Calculations on SnZnBr$_4$ in C2/c, monoclinic with r2SCAN+rVV10 yield a Zn-site V$_{zz}$ of 1.72 ×10²¹ V/m², a Zn quadrupolar asymmetry parameter η$_Q$ of 0.51, a magnitude of e²qQ/h at the Zn site of 5.08 MHz, a frequency of the uppermost Zn NQR line of 1.46 MHz, a Sn-site V$_{zz}$ of -6.52 ×10²¹ V/m² and a Sn quadrupolar asymmetry parameter η$_Q$ of 0.14.